First-principles data

DFT-r2SCAN predicts that Ni-for-Ru substitution at the Σ7 [-111] (321) symmetrical tilt GB of RuAl (CsCl prototype) (3.0 solute atoms per nm²) has a nearest-neighbor Ni-Al distance (shortest) of 2.39 angstrom, a nearest-neighbor Ni-Ru distance (shortest) of 2.74 angstrom, a Bader partial charge on the Ni solute of -1.68 e and a grain boundary expansion relative to the clean boundary, measured along the boundary normal of -0.12 angstrom.